Computed values

HSE06 on r2SCAN+rVV10 geometries gives Dy-substituted AlN in the layered hexagonal phase, kept flat, with Dy at 4.17% cation-site occupancy (no applied stress, one SQS realization with cell contents Al₄₆Dy₂N₄₈) (remark: this method missed its lab check; 4f levels left out) a calculated band gap Eg (counting any defect levels) of 4.41 eV.

r²SCAN predicts that Auᵢ migration in wurtzite aluminium nitride (path: the lowest for long-range travel within one plane, charge -1) (remark: a rival form or path lies close; not checked against measurements) has a lowest eigenvalue of the saddle-point elastic dipole tensor relative to the orientation-averaged ground state (positive for lattice expansion) of -0.3 eV, an intermediate principal value of the saddle-point elastic dipole tensor relative to the orientation-averaged ground state (positive = expansive) of 4.1 eV and a maximum eigenvalue of the elastic dipole difference P_saddle − ⟨Pgs⟩, with ⟨ ⟩ the average over orientations (positive = expansive) of 6.8 eV.

GGA-PBEsol predicts that the Σ5 (110)/(7-10)[001] asymmetric tilt grain boundary in bcc Ta (remark: not checked against measurements; may depend on the cell's size) has a W_sep of 3.85 J/m^2.

rev-vdW-DF2 gives the reaction CHC* → C2* + H* on Si-terminated MnP-type RhSi(011) (axes b < a < c) (remark: not checked against measurements) a ΔEr (each adsorbed species calculated separately) of 0.90 eV.

PBEsol ΔSCF on HSE06 geometries predicts that an O atom (bonded to 2 Si at 1.62 to 1.64 Å with an angle of 154°; 6.2 Å into the amorphous SiO2 from the interface) in a stack of amorphous SiO2 on β-Ga2O3(-201) (remark: atoms' shifts narrowly missed their lab check; one small model of the interface; includes this model's interface dipole) has an O 1s XPS chemical shift from the mean line in the interior of the β-Ga₂O₃ layer of 1.53 eV, an initial-state part of the O 1s shift (relative to the mean line inside the β-Ga2O3) of 0.05 eV and a final-state (screening) part of the O 1s shift (relative to the mean line inside the β-Ga2O3) of 1.48 eV.

r2SCAN ΔSCF predicts that the C(O)–Sn(Hf) pair in m-hafnium(IV) oxide (charge -2, on the O site with 4 Hf at 2.14 to 2.25 Å, atom: Sn with 1 C at 2.05 Å and 5 O at 2.07 to 2.34 Å, part of the defect) (remark: such values missed their lab check, which had only other elements) has a Sn 3d binding energy minus that of tin substituting for hafnium in charge state 0 of -1.30 eV, an initial-state term of ΔEB(Sn 3d) (reference: Sn on the Hf site, defect charge 0) of -1.06 eV and a Sn 3d XPS shift due to final-state effects (referenced to tin substituting for hafnium in the 0 charge state) of -0.24 eV.

B2GP-PLYP-D3(BJ)//ωB97X-D3(BJ) gives the gas-phase dissociative ionization e⁻ + RhCp(PH3) → Rh(PH3)⁺ + Cp + 2 e⁻ (remark: not checked against measurements; a ground state's spin is unsure) a reaction threshold energy from thermochemistry at 0 K of 9.89 eV.

GGA-PBEsol gives Sc,Nb-codoped polar orthorhombic HfO₂ (Pca2₁) with 12.5% Sc and 12.5% Nb on the cation sites (no applied stress, one SQS realization with cell contents Hf₂₄Sc₄Nb₄O₆₄) (remark: not checked against measurements) a unit-cell edge length a of 5.213 angstrom, a lattice parameter b of 4.991 angstrom and a lattice parameter c of 5.024 angstrom.

HSE06 on r2SCAN geometries gives an O atom (bonded to 2 In and 2 Zn; 3.17 Å from the defect) at an O vacancy holding one H (charge +1; as H on metal; the missing O was bonded to 1 In and 2 Zn; nearest metals Zn at 1.8 Å, In at 2.0 Å, Zn at 3.0 Å, Zn at 3.1 Å and Ga at 3.1 Å) in In-Ga-Zn oxide (amorphous, 1:1:4 metal atomic ratio) (remark: such values missed their lab check; a learned potential made the glass) a ¹⁷O C_Q of 2.51 MHz.

optB88-vdW//rev-vdW-DF2 predicts that MoF_ads + H_ads -> Mo_ads + HF_ads on Mo₅Si₃(110) (Si-terminated) (remark: this method puts whole depositions too far uphill) has a ΔEr (each adsorbed species calculated separately) of 2.36 eV.

PBEsol on rescaled r2SCAN geometries gives a substrate-free layer, 0.69 nm thick, parallel to the (110) plane of PtAl [P2₁3] (atomic layers: 12, termination: Al on Al/Pt (both surfaces), as-cut outer layer spacing: 0.65 Å, temperature: 300 K, current direction: [001]) (remark: not checked against measurements) a conductance per unit width in the ballistic limit of 5.21 G₀/nm, a ballistic conductance per unit area of 0.587 ×10¹⁵ S/m², a per-area ballistic conductance ratio (G/A)/(G/A)_bulk of 2.81 and a bulk-normalized conductivity (CRTA, same τ as bulk) of 2.03.

r²SCAN gives an O atom (bonded to 2 In, 1 Ga and 1 Zn at 1.98 to 2.34 Å) in amorphous InGaZnO₄ cooled from the melt at 270 K/ps (non-defective cell, melt-quench realization 6) (remark: such values missed their lab check; a learned potential made the glass) a ¹⁷O C_Q of 1.44 MHz and a ηQ of 0.88.

r2SCAN + T-matrix and Boltzmann transport gives the point defect Zn(C) in 3C-carborundum (net charge +4, off-centre Zn in the optimised geometry, akin to an interstitial with an adjacent vacancy, scattering by mobile carriers omitted) (remark: this method missed its lab check on dopants that give free carriers; the defect's scattering is probably a little low; may not be converged in the phonon mesh) a lattice thermal conductivity κL (300 K, 1e17 defects/cm³) of 501 W/mK, a phonon thermal conductivity at room temperature and a defect density of 1 × 10¹⁸ cm⁻³ of 472 W/mK, a lattice thermal conductivity κl (300 K, 1e19 defects/cm³) of 353 W/mK and a lattice thermal conductivity at room temperature for a defect concentration of 1 × 10²⁰ cm⁻³ of 172 W/mK.

optB88-vdW//rev-vdW-DF2 predicts that the reaction CH3NCH2* → CH3NCH* + H* on Mo(111) (remark: not checked against measurements) has a ΔEr (each adsorbed species calculated separately) of -0.04 eV.

rev-vdW-DF2 predicts that the band of the bend of NH bonded to Hf and N (mixed with the Hf-N stretch of NH bonded to Hf and N; the lower in wavenumber of 2 such; one mode per cell) at the reacting site after the step O-HfCl3* + N2H4 → O-HfCl2(NHNH2)* + HCl (earlier: HfCl4 binds at O-H and loses Cl as HCl) on (101) surface of α-cristobalite SiO₂ with 4.9 Q³ silanols/nm² (1.6 nm² per periodic cell) (remark: not checked against measurements; the product may have lower forms; less sure, as it couples to atoms that were held) has an integrated IR absorption intensity per cell, polarised along the surface normal of 1.9 km/mol.

r²SCAN predicts that the point defect N(Si) in β-trisilicon tetranitride [P6₃/m] (charge state -3) (remark: such values missed their lab check; the frozen core may make Si's shifts 10 to 20% too large) has a ΔEB(Si 2p) w.r.t. perfect bulk (initial-state approx., 1 atom, 3.5 Å from defect center) of -2.34 eV and a ΔEB(Si 2p) w.r.t. perfect bulk (initial-state approx., 1 atom, 3.8 Å from defect center) of -2.35 eV.

r²SCAN gives an O atom (bonded to 3 In and 1 Zn; 3.91 Å from the defect) at an O vacancy holding one H (charge -1; as H on metal; the missing O was bonded to 2 In and 1 Ga; nearest metals In at 1.7 Å, In at 1.8 Å, In at 2.1 Å, In at 3.0 Å and In at 3.6 Å) in In-Ga-Zn oxide (amorphous, 4:1:1 metal atomic ratio) (remark: not checked against measurements; a learned potential made the glass; it may ionize in a larger cell; metals trap two of the electrons, and in HSE06 such forms are almost never as stable as charge +1; without the cell's charged background, about 0.2 eV higher per unit of positive charge; with the core hole its sign may differ) an initial-state O 1s core-level binding energy shift relative to the O average in the defect-free film of 0.03 eV and an initial-state chemical shift of the O 1s XPS binding energy from the same atom's defect-free value of 0.04 eV.

HISS gives oxygen vacancy (V_O) close to the interface between amorphous SiO₂ and amorphous InGaZnO₄ (model 2) (2.9 Å from interface 1 in a-SiO₂, coordinated by 2 Si) (remark: one site in one model; shallow levels aren't counted; includes a wider rearrangement of the stack; the carrier is trapped on other atoms nearby) a preferred charge state for a Fermi level at the valence band top of amorphous InGaZnO₄ of 2 e and a stable charge state at the CBM of amorphous InGaZnO₄ of 0.00 e.

r2SCAN+rVV10 predicts that a free-standing (112) film of 4 cation layers cut from tetragonal (P42/nmc) Hf0.5Zr0.5O2 (indexed on a 3.6 × 3.6 × 5.2 Å cell, Hf and Zr in alternate planes, bare) (remark: not checked against measurements) has a parent bulk phase energy with the monoclinic (P21/c) bulk set to zero of 94.9 meV per cation.

RPBE ΔSCF on r2SCAN+rVV10 geometries gives an F atom (bonded to Ti, and to Al of the surface; one of 3 alike) of intact adsorbed TiF4 on clean NiAl(110) (at a coverage of 1.08/nm²) (remark: not checked against measurements) a F 1s binding energy shift relative to F bonded to Ti in gas-phase TiF₄ (work function of the adsorbate-free surface added) of -2.95 eV.

transition-state theory on rev-vdW-DF2//r2SCAN+rVV10 gives the reaction [C5H7O2]* + HfCl4 → Cl* + [C5H7O2]HfCl3* at a full inhibitor layer of acetylacetone (enol) (bound by Hacac + OH* → C5H7O2* + H2O; 2.8 per nm²) on w-CoO(0001) with a bridging OH density of 5.7 × 10¹⁴ cm⁻² (Co native oxide model) (supercell area 1.40 nm², p_gas = 10 Pa) (remark: not checked against measurements; from a constrained structure, not a true saddle; other bonds change too; this method nearly closes the oxide's gap; with estimated vibrations) a log10 of the backward rate constant (s⁻¹) at 250 °C of 1.3.

rev-vdW-DF2//r2SCAN+rVV10 predicts that the reaction H2O(g) → O(surface) + H2(g) on initially clean Cu(100) after adsorption of 15.8 O atoms per nm² (1.01 nm² slab cell) (remark: r2SCAN+rVV10 missed its lab check; a rebuilt layer, which a real surface needn't reach; r2SCAN+rVV10's magnetism here may be an artefact) has a mean reaction energy between zero coverage and this coverage of 1.00 eV.

RPBE//r2SCAN+rVV10 predicts that the reaction aniline → NHPh* + H* (by N-H scission) on bare WC(0001), ending in W (in-plane cell area 0.88 nm²) (remark: not checked against measurements) has a reaction energy from the separated reactants to the adsorbed products of -1.22 eV.

GGA-PBEsol predicts that gadolinium- and cerium-doped Pca2_1 Hf₀.₅Zr₀.₅O₂ with the two dopants on 6.25% and 3.12% of the cation sites respectively and 1.56% of the O sites vacant for charge compensation (no applied stress, one SQS realization with cell contents Zr₁₅Hf₁₄Gd₂CeO₆₃) (remark: not checked against measurements) has an orientationally averaged ε∞ of 5.35.